DFT results

Within rSCAN, the (110) surface plane of zincblende Si₀.₅Ge₀.₅ (H-capped slab of thickness 21.8 Å) is found to have an electron affinity of 3.62 eV.
A two-dimensional structure of ordered GeTe₀.₂₅Se₀.₇₅ was studied in SCAN, where its electron affinity equals 3.45 eV.
The (112̄0) surface plane of ordered Ga₀.₈Al₀.₂Sb (R3m) (4.3 Å thick) was studied in PBE0, where its electron affinity equals 3.28 eV.
The (112̄0) surface plane of AlB₂N₃ (P3m1) (4.1 Å thick) was studied in DFT (PBEsol), where its electron affinity equals 4.30 eV.
A two-dimensional structure of PtSn₂S₃Se₃ was studied in DFT (PBE) (remark: doubtful), where its electron affinity equals 4.64 eV.
Within HSE03, the (10-10) surface of Pb3STe2 (P-3m1) (11.7 Å film) is found to have an electron affinity of 4.11 eV.
The (0001) surface plane of akimotoite (MgSiO₃) (9.1 Å thick) was studied in TPSS, where its electron affinity equals 0.89 eV.
Within r²SCAN+rVV10, a two-dimensional structure of beta-ZrNCl (2L) is found to have an electron affinity of 4.74 eV.
When MoS2 (P63/mmc) is measured, the electron affinity is 4 eV. A two-dimensional structure of rhombohedral MoS₂ (2L) was studied in DFT-LDA (remark: doubtful), where its electron affinity equals 4.24 eV.
A two-dimensional structure of Ga₄N₃Cl₃ (Cm) (thickness 1 layer) was studied in HSE06@PBE (remark: doubtful), where its electron affinity equals 4.22 eV.
As measured, SnCdAs2 (I-42d) has an electron affinity of 4.9 eV. The (110) surface plane of chalcopyrite SnCdAs₂ (4.3 Å thick) was studied in r2SCAN meta-GGA, where its electron affinity equals 4.19 eV.
The (100) surface plane of GeSi₂ (C2/m) (H-capped slab of thickness 17.5 Å) was studied in HSE06 hybrid DFT, where its electron affinity equals 3.51 eV.